Calculated properties

CaPb<sub>4</sub>S<sub>5</sub> [Immm] | PBEsol | E<sub>form</sub> -0.89 eV atom⁻¹
Sc<sub>2</sub>Te [P-3m1] | r²SCAN | basal-plane ρλ 15.78 10⁻¹⁶ Ω m² | ρ<sub>0λ</sub> along c 18.62 10⁻¹⁶ Ω m²
CsRbLi2I4 [Imm2] | r2SCAN+D3(BJ)-ATM (remark: doubtful) | direction-averaged hole mass m<sub>h</sub> (harmonic mean) 0.993 m₀
CaB<sub>2</sub>GeO<sub>6</sub> [R-3] | r²SCAN | V/N 10.0 Å³ per atom